Simulation summary

Rb$_2$CuBi (Cmcm) by HSE06 (remark: without LO-TO splitting) => highest phonon wavenumber at q = 0 (without LO–TO splitting) 207 1/cm
Zr$_3$Si$_5$ (P$\bar{6}$2m) by PBEsol (remark: without LO-TO splitting) => highest phonon wavenumber at q = 0 (without LO–TO splitting) 428 1/cm
K$_2$Li$_4$PSb (Pmm2) by PBEsol+D4 (remark: without LO-TO splitting) => highest phonon wavenumber at q = 0 (without LO–TO splitting) 455 1/cm
AuGeP (R3m) by r²SCAN (remark: without LO-TO splitting) => highest phonon wavenumber at q = 0 (without LO–TO splitting) 456 1/cm
NaSrAlH$_6$ (F$\bar{4}$3m) by r²SCAN (remark: without LO-TO splitting) => highest phonon wavenumber at q = 0 (without LO–TO splitting) 1585 1/cm
TaWRu$_3$ (Cmcm) by r²SCAN (remark: without LO-TO splitting) => highest phonon wavenumber at q = 0 (without LO–TO splitting) 255 1/cm
Pd$_3$Au (I4/mmm), at 4 gigapascals by HISS (remark: doubtful: it relaxed to a cell whose proportions differ from the given one's by over 8%; without LO-TO splitting) => highest phonon wavenumber at q = 0 (without LO–TO splitting) 207 1/cm
Au$_5$AgSi (P4/mmm) by PBEsol (remark: without LO-TO splitting) => highest phonon wavenumber at q = 0 (without LO–TO splitting) 288 1/cm
LaRu$_2$SiAs (I4mm) by PET-OMAD-S (machine-learned potential) (remark: without LO-TO splitting) => highest phonon wavenumber at q = 0 (without LO–TO splitting) 373 1/cm
Ga2AsSb (Cm) by PET-OMAD-S (machine-learned potential) (remark: without LO-TO splitting) => highest phonon wavenumber at q = 0 (without LO–TO splitting) 248 1/cm
Au$_2$AgCu (Cmmm) by HSE06 (remark: without LO-TO splitting) => highest phonon wavenumber at q = 0 (without LO–TO splitting) 189 1/cm
IrPtCuGa (F$\bar{4}$3m) by HSE06 (remark: without LO-TO splitting) => highest phonon wavenumber at q = 0 (without LO–TO splitting) 216 1/cm
A15 V3Ga (Pm-3n), +1.8% shear strain between [110] and [001] by PBEsol (remark: without LO-TO splitting) => highest phonon wavenumber at q = 0 (without LO–TO splitting) 265 1/cm
Cu$_2$ZnGeTe$_4$ (I$\bar{4}$), +1% axial strain in the [100] direction by SevenNet-l3i5 (machine-learned potential) (remark: without LO-TO splitting) => highest phonon wavenumber at q = 0 (without LO–TO splitting) 209 1/cm
RbPBr6 (C2/m) by HSE06 (remark: without LO-TO splitting) => highest phonon wavenumber at q = 0 (without LO–TO splitting) 377 1/cm
Cu$_2$InGaSe$_4$ (I$\bar{4}$2m) by MACE-MPA-0+D3(BJ) (machine-learned potential) (remark: without LO-TO splitting) => highest phonon wavenumber at q = 0 (without LO–TO splitting) 238 1/cm